bare Mo(110), surface Mo atom (bonded to 10 Mo, and to 2 C and N of the adsorbate; 0.1 Å below the adsorbate-free surface's top heavy atom) beside intact adsorbed benzotriazole, coverage 0.89 per nm²; PBEsol ΔSCF on r2SCAN+rVV10 geometries (remark: its lab check passed, but had no case like this); Mo 3d5/2 binding energy (referenced to the Fermi level, calibrated to one measured line): 227.74 eV; Mo 3d5/2 CLS relative to the substrate component: -0.16 eV